otherwise bare AlN(10-10), reaction Ga(CH3)2* → GaCH3* + CH3* (decomposition of an adsorbed fragment; the group's CH3 moves to a surface Al atom that is three or more bonds from its site, and its Ga atom bonds to a surface N atom that is two bonds from its site) at two bonded surface atoms (Al-H and N-Ga(CH3)2), 1.23 nm² simulation cell; r2SCAN+rVV10; d(C–Al) at the TS (bond formed): 2.05 Å; d(Ga–N) at the TS (bond formed): 2.75 Å; TS bond length of the Ga–C bond that is cleaved: 2.55 Å; lower-bound estimate of the transition structure's imaginary frequency: 102 1/cm